Computed values

B on Se's site in free-standing monolayer 1T-PtSe2 / DFT-HSE06 / most stable charge with Fermi level in mid gap -1 e / highest stable charge 1 e / lowest stable charge -1 e
the aqueous cleavage of the Ga-As bond of Ga(OH)2(H2O)-AsH2 (a cluster model of GaAs) by acid hydrolysis with H3O⁺, no further explicit waters, etchant at 1 mol/L, hydrolysis / r²SCAN-D4/SMD//B3LYP-D4 (remark: this method missed its lab check; includes the metal's uptake of water; the metal may hold too few waters; with so few waters the separated reactants lie too high, so the etchant seems too reactive) / Gibbs energy of the reactant complex relative to the separated reactants (25 °C) -64.2 kJ/mol / Gibbs energy of the first transition state relative to the separated reactants (H transfer, 25 °C) 2.1 kJ/mol / Gibbs energy of the intermediate relative to the separated reactants (with the bond whole and no new group other than water on the metal, 25 °C) -40.9 kJ/mol / Gibbs energy of the second transition state relative to the separated reactants (Ga-As breaks, 25 °C) -29.7 kJ/mol / Gibbs energy of the product complex relative to the separated reactants (25 °C) -33.1 kJ/mol